At the HSE06 hybrid DFT level, monoclinic BaPbAl4O8 in Pm shows a mean atomic volume of 15 Å³ per atom.